Simulation summary

Task: estimate the r2SCAN+D3(BJ) result for Sb₂Se₂Te [No. 166] (-3% strain along the [0001] axis, no transverse cell relaxation).
Answer: strain energy per atom 3.689 meV/atom and uniaxial stress (+ tensile, − compressive) -1.422 GPa